Simulation summary

Formula; Symmetry; observed; Method; Calculated density [g cm⁻³]; Decomposition energy ΔEd (compound minus competing phases) [meV atom⁻¹]; Cohesive energy [eV/atom]
SrSb2O6; P63/mcm; -; r2SCAN; 5.40; -100; 4.74
Li2SiO3 (dilithium metasilicate); C2/m; Li2SiO3 (Cmc21): density 2.52 g/cm³ (298 K); r2SCAN; 3.33; 74; 5.38